Simulation summary

an m-Hf₀.₅Zr₀.₅O₂ (-111) slab in vacuum (P21/c, 6 cation layers) (Hf and Zr in alternate planes, bare, doped with 2 In for Hf and 1 O vacancy per 44 Å² cell, dopants in the middle layers) was studied in r²SCAN+rVV10 (remark: not checked against measurements), where its mean effective coordination number of In equals 5.9, its mean bond length of In equals 2.160 Å, its mean Bader charge of In equals 1.96 e, its shortest distance from In to In equals 4.20 Å, its shortest distance from In to O vacancy equals 2.18 Å and its mean change in the bond vectors far from the dopants equals 0.03 Å.